crystal	space group	case	theory	remark	work function change relative to the clean surface [eV]
copper	Fm-3m	gallium impurity atom on the (100) facet, unreconstructed, with the step along [011], on the vicinal (9 -1 1) surface with terraces 11.4 Å wide, one Ga per 7.6 Å of step, with Ga in place of a top-layer Cu atom at the step's foot	GGA-PBEsol	converged only to about 0.04 eV	0.00